Calculated properties

Calculations on a LuIr2 (110) (Fd-3m)/sodium sulfide (110) (Fm-3m) junction, lattice match 2 with r2SCAN+rVV10 (remark: this method failed a lab check: work of separation) yield a work of separation of 1.47 J/m². With r2SCAN+rVV10, we obtain for C2/m As2Te3(201) on F-43m AlSb(110) a work of separation of 0.336 J/m², a shortest interatomic distance across the interface of 2.70 Å and a dipole-induced potential shift at the interface of -0.290 eV.